Simulation summary

When tetragonal HfSnTe4 [P-4m2, no. 115] is calculated with LAK, the density of states within about 0.2 eV of the Fermi level is 0.393 states/eV per atom.